First-principles data

1. gold nickel phosphide Au5NiP in No. 123: GGA-PBEsol lowest optical phonon at the zone centre (negative if imaginary) 51.01 cm⁻¹
2. Sr2LuSbO6 in No. 12: MACE-MPA-0 (machine-learned potential) lowest optical phonon at the zone centre (negative if imaginary) 67.73 cm⁻¹
3. InAl5As3P3 in No. 156: GGA-PBEsol lowest optical phonon at the zone centre (negative if imaginary) 36.65 cm⁻¹
4. SiCl3At in Pmn21: PET-MAD-S 1.6+D3(BJ) (machine-learned potential) lowest optical phonon at the zone centre (negative if imaginary) 15.63 cm⁻¹
5. intermetallic Ti3Ag3Au in No. 65: MACE-MPA-0 (machine-learned potential) lowest optical phonon at the zone centre (negative if imaginary) 41.15 cm⁻¹
6. LaCoGa6 in P4/mmm: GGA-PBEsol lowest optical phonon at the zone centre (negative if imaginary) 70.20 cm⁻¹
7. Sc4Sb2PSe in No. 123: GGA-PBEsol lowest optical phonon at the zone centre (negative if imaginary) 68.78 cm⁻¹
8. C5H4P2O3Se2 in P-1: rVV10 (remark: doubtful: the cell isn't fully relaxed) lowest optical phonon at the zone centre (negative if imaginary) 23.55 cm⁻¹
9. AgAlSnTe4 in I-4: MACE-MPA-0 (machine-learned potential) lowest optical phonon at the zone centre (negative if imaginary) 39.65 cm⁻¹
10. lithium gold fluoride LiAuF2 in No. 166: SevenNet-0 (machine-learned potential) lowest optical phonon at the zone centre (negative if imaginary) 102.4 cm⁻¹
11. molybdenum phosphide MoP in No. 194, -1% biaxial strain in the (0001) plane: GGA-PBEsol lowest optical phonon at the zone centre (negative if imaginary) 175.9 cm⁻¹
12. scandium indium aluminum nitride ScIn3AlN5 in No. 160: r²SCAN+D3(BJ)-ATM lowest optical phonon at the zone centre (negative if imaginary) 54.98 cm⁻¹
13. titanium cobalt nickel germanide Ti2CoNiGe2 in No. 26: PET-OMat-S (machine-learned potential) lowest optical phonon at the zone centre (negative if imaginary) 96.32 cm⁻¹
14. manganese cobalt aluminum boride Mn2CoAl2B2 in No. 65: SevenNet-0 (machine-learned potential) (remark: doubtful: it relaxed to a cell whose proportions differ from the given one's by over 8%) lowest optical phonon at the zone centre (negative if imaginary) 79.88 cm⁻¹
15. strontium silver telluride SrAg2Te2 in No. 164: GGA-PBEsol lowest optical phonon at the zone centre (negative if imaginary) 31.49 cm⁻¹
16. CuCoGe in P-62m: PET-OMat-S (machine-learned potential) lowest optical phonon at the zone centre (negative if imaginary) 119.0 cm⁻¹